Computed values

With r2SCAN meta-GGA, we obtain for an O atom (bonded to 2 In, 1 Ga and 1 Zn; 2.97 Å from the defect) at an O vacancy holding two H (charge +2; as one H on metal and a hydroxyl; the missing O was bonded to 2 In and 2 Zn; nearest metals In at 2.0 Å, In at 2.2 Å, Zn at 2.2 Å, Zn at 2.3 Å and Ga at 3.4 Å) in amorphous InGaZnO4 of low density (5.24 g/cm³) (remark: such values missed their lab check; a learned potential made the glass) a nuclear quadrupole coupling constant C_Q of ¹⁷O of -2.30 MHz and a η_Q of 0.36.

With r2SCAN meta-GGA, we obtain for an O atom (bonded to 1 In, 1 Ga and 2 Zn; 3.26 Å from the defect) at interstitial H (charge +1; as a hydroxyl; nearest metals Ga at 2.4 Å, In at 2.7 Å, Ga at 2.8 Å, In at 2.8 Å and In at 2.8 Å) in amorphous In-Ga-Zn-O (In:Ga:Zn = 4:2:3) (remark: such values missed their lab check; a learned potential made the glass) a nuclear quadrupole coupling constant C_Q of ¹⁷O of -2.19 MHz and a η_Q of 0.56.

With HSE06 on r²SCAN geometries, we obtain for an O atom (bonded to 1 In and 3 Zn; 3.27 Å from the defect) at an O vacancy (charge 0; the missing O was bonded to 1 In, 1 Ga and 2 Zn; nearest metals Ga at 1.7 Å, Zn at 1.7 Å, In at 1.8 Å, Zn at 2.3 Å and In at 3.4 Å) in amorphous In-Ga-Zn-O (In:Ga:Zn = 1:1:2) (remark: such values missed their lab check; a learned potential made the glass) a nuclear quadrupole coupling constant C_Q of ¹⁷O of 3.77 MHz.

Calculations on an O atom (bonded to 1 Ga and 2 Zn; 3.73 Å from the defect) at an O vacancy (charge 0; the missing O was bonded to 1 In, 1 Ga and 1 Zn; nearest metals Ga at 1.4 Å, Zn at 1.5 Å, In at 2.8 Å, Ga at 3.3 Å and Zn at 3.5 Å) in amorphous In-Ga-Zn oxide (In:Ga:Zn = 1:1:4) with HSE06 on r²SCAN geometries (remark: such values missed their lab check; a learned potential made the glass) yield a nuclear quadrupole coupling constant C_Q of ¹⁷O of 4.59 MHz.

Calculations on an O atom (bonded to 1 In and 2 Ga; 3.15 Å from the defect) at an O vacancy holding one H (charge -1; as H on metal; the missing O was bonded to 3 In and 1 Ga; nearest metals In at 2.0 Å, Ga at 2.1 Å, In at 2.5 Å, In at 3.3 Å and In at 3.6 Å) in amorphous In-Ga oxide (In:Ga = 3:1) with r2SCAN meta-GGA (remark: such values missed their lab check; a learned potential made the glass; it may ionize in a larger cell; metals trap two of the electrons, and in HSE06 such forms are almost never as stable as charge +1; includes a lasting rearrangement of the glass) yield a nuclear quadrupole coupling constant C_Q of ¹⁷O of 6.55 MHz and a η_Q of 0.23.

With HSE06 on r²SCAN geometries, we obtain for an O atom (bonded to 3 In; to 4 In without the defect; 2.93 Å from the defect) at an O vacancy holding one H (charge +1; as H on metal; the missing O was bonded to 3 In; nearest metals In at 2.0 Å, In at 2.3 Å, In at 2.4 Å, In at 3.1 Å and In at 3.6 Å) in amorphous In-Ga-Zn-O (In:Ga:Zn = 10:1:1) (remark: such values missed their lab check; a learned potential made the glass) a nuclear quadrupole coupling constant C_Q of ¹⁷O of 2.83 MHz.

With r2SCAN meta-GGA, we obtain for an O atom (bonded to 1 In and 2 Ga; 3.49 Å from the defect) at an O vacancy holding two H (charge +2; as one H on metal and a hydroxyl; the missing O was bonded to 1 Ga and 3 Zn; nearest metals Ga at 1.7 Å, Zn at 2.1 Å, Zn at 2.2 Å, Zn at 2.7 Å and Ga at 3.0 Å) in amorphous In-Ga-Zn-O (In:Ga:Zn = 1:3:2) (remark: such values missed their lab check; a learned potential made the glass; includes a lasting rearrangement of the glass) a nuclear quadrupole coupling constant C_Q of ¹⁷O of 4.05 MHz and a η_Q of 0.59.

With r2SCAN meta-GGA, we obtain for an O atom (bonded to 1 In and 2 Ga; 2.96 Å from the defect) at interstitial H (charge -1; as H on metal; nearest metals Ga at 1.7 Å, In at 2.0 Å, Ga at 2.7 Å, In at 3.3 Å and In at 3.3 Å) in amorphous ternary oxide containing indium and gallium in a mole ratio of 1 to 1 (remark: such values missed their lab check; a learned potential made the glass; usually not the lowest form at this charge) a nuclear quadrupole coupling constant C_Q of ¹⁷O of 5.29 MHz and a η_Q of 0.14.

With r2SCAN meta-GGA, we obtain for an O atom (bonded to 2 Ga; to 2 Ga and 1 Zn without the defect; 2.91 Å from the defect) at an O vacancy (charge +2; the missing O was bonded to 2 Ga and 2 Zn; nearest metals Ga at 2.5 Å, Zn at 2.6 Å, Zn at 3.0 Å, Ga at 3.1 Å and Zn at 3.1 Å) in amorphous ternary oxide containing gallium and zinc in a mole ratio of 1 to 1 (remark: such values missed their lab check; a learned potential made the glass) a nuclear quadrupole coupling constant C_Q of ¹⁷O of -5.19 MHz and a η_Q of 0.66.

With r2SCAN meta-GGA, we obtain for an O atom (bonded to 2 In and 1 Ga; 3.17 Å from the defect) at interstitial H (charge -1; as H on metal; nearest metals In at 1.8 Å, In at 1.9 Å, Ga at 2.8 Å, In at 3.4 Å and Ga at 3.5 Å) in amorphous In-Ga-Zn oxide (In:Ga:Zn = 2:1:1) (remark: such values missed their lab check; a learned potential made the glass; usually not the lowest form at this charge) a nuclear quadrupole coupling constant C_Q of ¹⁷O of -3.74 MHz and a η_Q of 0.80.